Crystal & Space group & Case & Functional & Remark & Result & measured \\
\hline
CdSnO2 & P21/m & - & DFT-HSE06 & - & calculated lowest direct bandgap 1.971 eV & - \\
CaCoH6Li & - & film, in (110) orientation,, approx. thickness 9 Å, F instead of the outermost H & PBEsol+DMFT & - & largest long-lived d-shell local moment in the paramagnetic state 0.046 μ_B; highest instantaneous on-site magnetic moment of the d electrons 1.189 μ_B & - \\
TiTaNi2Si2 & Amm2 & (010) surface, 7.9 Å film & DFT-r2SCAN & - & E_surf 2.14 J/m2 & - \\
C54 TiGe2 & Fddd & (110) surface, 8.6 Å film & DFT-r2SCAN & - & density of states within about 0.2 eV of the Fermi energy 0.491 states/eV per atom & - \\
tetragonal ordered InP0.2As0.8(001) slab & I4/mmm & 14.0-Å-thick slab & MACE-MPA-0 (machine-learned potential) & - & E_surf 0.32 J/m2 & - \\
wurtz-stannite Cu2MgS4Si & - & - & optB88-vdW & - & calculated largest energy gap near the Fermi level 2.016 eV; calculated occupied-unoccupied gap 2.016 eV & band gap = 3.2 eV (orthorhombic) \\
orthorhombic CdCu2S4Si & Pmn21 & Fe incorporated on the Cu sublattice, site fraction 1/8 & DFT-HSE06 & doubtful & calculated largest energy gap near the Fermi level 1.295 eV & undoped CdCu2S4Si (wurtz-stannite, Pmn21): band gap = 2.45 eV (300 K, indirect) \\
tetragonal GeHf2(101) slab & I4/mcm & 6.1-Å-thick slab & DFT-PBEsol & - & electron work function 3.52 eV & - \\
orthorhombic CuLaO3(010) slab & Pbcm & 6.3-Å-thick slab & DFT-r2SCAN & - & E_surf 1.05 J/m2 & - \\
tetragonal BiTiZn & I4/mmm & - & DFT-PBEsol & - & formation enthalpy -0.20 eV atom⁻¹ & - \\
hexagonal Au6BaSr2 & P6/mmm & - & PET-OMat-S (machine-learned potential) & - & Hill-averaged shear modulus GH 14.68 GPa; aggregate Young's modulus Y (VRH) 39.76 GPa; C11 87.92 GPa; C12 66.98 GPa; C13 26.09 GPa; C33 45.22 GPa & - \\
triclinic AsIn4NP2 & P1 & Pb incorporated on the In sublattice (site 3 of 4), site fraction 1/16 & DFT-HSE06 & doubtful: it includes the strain energy of another functional's geometry & ΔE_sub 1.07 eV & - \\